Relaxed structures from a DFT study of the etch step (*O)2SiF2 + HF(g) + NH3(g) → (*O)SiF3 + *OH + NH3(g) (HF breaking the Si-O back bond, with NH3 as the proton's relay; once the site has reacted with 1 HF) on α-quartz SiO2(10-10) with 7.6 vicinal silanols per nm²

They can include metastable forms, forms that only their symmetry keeps from distorting, and reference structures, such as a clean host or a free molecule. Many lattices were held, and may come from another functional. Learned potentials proposed many of the starting structures, and made any amorphous part.

A slab (2 F, 20 H, 69 O and 30 Si atoms), relaxed in r2SCAN+rVV10 with the first 50 atoms held:
121
Lattice="11.1211 0 0 0.9374 11.7659 0 0 0 27.5" pbc="T T F"
O 2.27 1.44 6
O 9.13 3.794 6
O 4.869 6.147 6
O 11.729 8.5 6
O 7.468 10.853 6
H 9.507 0.821 6.15
H 1.326 1.627 6.058
H 5.245 3.174 6.15
H 8.186 3.98 6.058
H 0.985 5.527 6.15
H 3.925 6.333 6.058
H 7.845 7.88 6.15
H 10.785 8.686 6.058
H 3.584 10.234 6.15
H 6.524 11.04 6.058
O 10.154 1.363 6.607
O 5.893 3.716 6.607
O 1.633 6.069 6.607
O 8.493 8.422 6.607
O 4.232 10.776 6.607
Si 2.844 0.477 7.166
Si 9.704 2.83 7.166
Si 5.443 5.183 7.166
Si 1.182 7.536 7.166
Si 8.042 9.889 7.166
O 4.239 1.069 7.729
O 11.099 3.422 7.729
O 6.838 5.776 7.729
O 2.577 8.129 7.729
O 9.437 10.482 7.729
O 1.736 0.404 8.335
O 8.596 2.757 8.335
O 4.335 5.111 8.335
O 11.195 7.464 8.335
O 6.935 9.817 8.335
O 6.589 1.14 8.897
O 2.328 3.493 8.897
O 9.188 5.846 8.897
O 4.928 8.199 8.897
O 11.788 10.553 8.897
Si 5.005 1.33 9.123
Si 0.744 3.684 9.123
Si 7.604 6.037 9.123
Si 3.343 8.39 9.123
Si 10.203 10.743 9.123
Si 8.002 1.723 9.425
Si 3.741 4.076 9.425
Si 10.601 6.429 9.425
Si 6.34 8.782 9.425
Si 2.079 11.135 9.425
O 9.006 0.483 9.654
O 4.744 2.833 9.659
O 0.481 5.187 9.652
O 7.349 7.544 9.651
O 3.083 9.897 9.663
O 4.431 0.256 10.171
O 11.312 2.614 10.209
O 7.04 4.984 10.216
O 2.802 7.345 10.23
O 9.679 9.696 10.227
O 0.978 0.14 10.839
O 7.783 2.501 10.822
O 3.559 4.867 10.818
O 10.418 7.215 10.819
O 6.102 9.555 10.818
Si 0.636 1.633 11.411
Si 7.557 4 11.383
Si 3.292 6.353 11.412
Si 10.12 8.691 11.405
Si 5.78 11.036 11.376
O 8.953 4.572 11.952
O 4.674 6.932 12.034
H 3.674 11.045 12.047
O 1.999 2.188 12.07
O 11.46 9.223 12.147
O 7.126 11.576 12.076
O 8.877 8.61 12.427
O 4.557 11.032 12.443
O 10.546 1.511 12.468
O 2.13 6.266 12.523
O 6.446 3.941 12.561
O 4.391 2.338 13.103
O 11.285 4.612 13.123
O 9.532 11.615 13.192
Si 9.723 4.889 13.337
O 6.98 7.02 13.307
Si 7.025 0.099 13.417
Si 2.806 2.516 13.436
Si 5.38 7.133 13.481
Si 5.819 2.88 13.599
Si 8.433 7.635 13.638
O 2.528 9.207 13.635
Si 0.941 9.543 13.616
Si 9.99 0.567 13.67
Si 1.556 5.274 13.677
O 6.812 1.641 13.849
O 9.48 6.419 13.781
O 2.578 4.042 13.897
O 11.967 11.121 13.922
O 5.075 8.638 14.045
O 9.145 3.926 14.534
O 4.751 6.163 14.587
O 7.439 10.875 14.617
H 2.523 0.641 14.67
O 2.348 1.589 14.669
Si 3.74 9.242 14.684
H 6.483 10.796 14.726
H 5.066 5.259 14.766
O 11.393 8.63 14.777
O 9.806 1.371 15.038
H 9.591 2.321 14.97
O 5.73 3.717 15.011
H 8.386 4.251 15.03
O 8.561 8.455 15.033
H 10.447 8.687 15.013
H 8.154 9.348 15.026
O 1.337 6.041 15.064
H 0.966 6.941 15.065
F 4.101 10.719 15.161
H 5.336 3.274 15.77
F 3.319 8.514 16.009
